Computed values

r²SCAN on HSE06 geometries run on c-indium sesquioxide, Mo–F complex (Mo_In–F_i), charge +1, spin 1/2, on the In site with 6 O at a mean 2.19 Å, about C1 symmetry, nucleus: In with 6 O at 2.11 to 2.27 Å, 3.39 Å from the atom with the most spin finished: quadrupole coupling eQVzz/h of ¹¹⁵In = 117 MHz, net spin on the atom (in its Voronoi cell) = 0.006 electrons